PET-OMat-S (machine-learned potential) run on Sc6NiZn5 intermetallic [Immm] finished: shear modulus (Hill average) = 40.35 GPa, Young's modulus (Hill average) = 103.2 GPa, Poisson's ratio (Hill average) = 0.278, longitudinal speed of sound in a polycrystal = 5.145 km/s, transverse speed of sound in a polycrystal = 2.851 km/s, elastic Debye temperature = 359.0 K
GGA-PBEsol run on Ca2Se3 (calcium selenide) [P-1] finished: shear modulus (Hill average) = 18.80 GPa, Young's modulus (Hill average) = 49.61 GPa, Poisson's ratio (Hill average) = 0.320, longitudinal speed of sound in a polycrystal = 4.151 km/s, transverse speed of sound in a polycrystal = 2.137 km/s
PET-OMat-S (machine-learned potential) run on CoRhAl [F-43m] finished: shear modulus (Hill average) = 19.40 GPa, Young's modulus (Hill average) = 55.52 GPa, elastic constant C11 = 154.6 GPa, elastic constant C12 = 123.6 GPa, elastic constant C44 = 22.51 GPa, Poisson's ratio (Hill average) = 0.431
MACE-MPA-0 (machine-learned potential) run on TaFe4Zn intermetallic [F-43m] finished: shear modulus (Hill average) = 81.90 GPa, Young's modulus (Hill average) = 214.1 GPa, elastic constant C11 = 277.3 GPa, elastic constant C12 = 138.5 GPa, elastic constant C44 = 91.46 GPa, Poisson's ratio (Hill average) = 0.307
PET-OMAD-S (machine-learned potential) run on Ge2NSc2Y2 [I4/mmm] finished: shear modulus (Hill average) = 61.97 GPa, Young's modulus (Hill average) = 151.8 GPa, elastic constant C11 = 203.1 GPa, elastic constant C12 = 49.16 GPa, elastic constant C13 = 37.98 GPa, elastic constant C33 = 174.4 GPa
EAM (force field) run on Ag7Au2 intermetallic [I4/mmm] finished: shear modulus (Hill average) = 32.01 GPa, Young's modulus (Hill average) = 87.54 GPa, elastic constant C11 = 171.8 GPa, elastic constant C12 = 68.63 GPa, elastic constant C13 = 96.73 GPa, elastic constant C33 = 126.1 GPa
PET-OMAD-S (machine-learned potential) run on BeHg2Zn2S5 (beryllium mercury zinc sulfide) [C222_1] finished: shear modulus (Hill average) = 26.45 GPa, Young's modulus (Hill average) = 70.64 GPa, Poisson's ratio (Hill average) = 0.335, longitudinal speed of sound in a polycrystal = 4.303 km/s, transverse speed of sound in a polycrystal = 2.143 km/s, elastic Debye temperature = 262.8 K
MACE-MPA-0 (machine-learned potential) run on CIrMgNiRu [Pmmm] finished: shear modulus (Hill average) = 84.97 GPa, Young's modulus (Hill average) = 223.7 GPa, Poisson's ratio (Hill average) = 0.316, longitudinal speed of sound in a polycrystal = 5.529 km/s, transverse speed of sound in a polycrystal = 2.867 km/s, elastic Debye temperature = 411.9 K
PET-OMat-S (machine-learned potential) run on C4Hf5N2Ti [C2/m] finished: shear modulus (Hill average) = 172.6 GPa, Young's modulus (Hill average) = 418.8 GPa, Poisson's ratio (Hill average) = 0.213, longitudinal speed of sound in a polycrystal = 6.338 km/s, transverse speed of sound in a polycrystal = 3.827 km/s, elastic Debye temperature = 551.2 K
SevenNet-0 (machine-learned potential) run on Cs2FGaH4 [P4/mmm] finished: shear modulus (Hill average) = 9.86 GPa, Young's modulus (Hill average) = 24.55 GPa, elastic constant C11 = 29.91 GPa, elastic constant C12 = 5.55 GPa, elastic constant C13 = 11.32 GPa, elastic constant C33 = 28.99 GPa
PET-OMat-S (machine-learned potential) run on Ni4Sn intermetallic [R-3m] finished: shear modulus (Hill average) = 37.71 GPa, Young's modulus (Hill average) = 103.9 GPa, elastic constant C11 = 168.1 GPa, elastic constant C12 = 119.7 GPa, elastic constant C13 = 114.9 GPa, elastic constant C33 = 256.4 GPa
Stillinger-Weber (force field) run on Hg3S2Se [P-4m2] finished: shear modulus (Hill average) = 22.13 GPa, Young's modulus (Hill average) = 59.35 GPa, elastic constant C11 = 94.71 GPa, elastic constant C12 = 40.96 GPa, elastic constant C13 = 51.08 GPa, elastic constant C33 = 84.09 GPa